Simulation summary

As3 Ga4 P1 (Amm2); PBE; average electron effective mass: 0.03 m_e [lab value: GaP0.25As0.75 (alloy, F-43m): electron mass 0.15 m_e (5.7e+18 carriers per cm³, 300 K, n-type, reflectivity and Faraday rotation)]
Ge3 Se1 Te2 (C2/m); PBEsol (remark: doubtful: the gap is so narrow that the bands may be inverted); average electron effective mass: 0.07 m_e
Al1 N2 Sc1 (R3m), +0.75% biaxial strain in the (10-10) plane; PBEsol (remark: doubtful); average electron effective mass: 1.80 m_e
As1 Fe1 O3 (R3m); LDA; average electron effective mass: 4.35 m_e
Ge1 O8 Si1 Sn2 (Immm), -2.25% biaxial strain in the (001) plane; PBEsol; average electron effective mass: 0.26 m_e
As1 Ga2 In2 P3 (Pm); PBE+D3; average electron effective mass: 0.07 m_e
Ge1 N8 Si4 Sn1 (Pm), -1% biaxial strain in the (001) plane; PBEsol; average electron effective mass: 0.44 m_e
O8 Si1 Ti3 (Cmmm); PBE (remark: doubtful); average electron effective mass: 1.12 m_e
Ge1 O6 Si2 (C222), +1% uniaxial strain along [001]; PBEsol; average electron effective mass: 0.54 m_e
Hf2 In1 Li1 O6 (Pmm2), at 12 GPa; rev-vdW-DF2; average electron effective mass: 0.51 m_e
Ta2O5 (Cm), +4.5% shear strain between [100] and [010]; PBEsol; average electron effective mass: 2.31 m_e
Al3 Ga1 O12 Zn6 (Cm), +1% biaxial strain in the (001) plane; r2SCAN; average electron effective mass: 0.29 m_e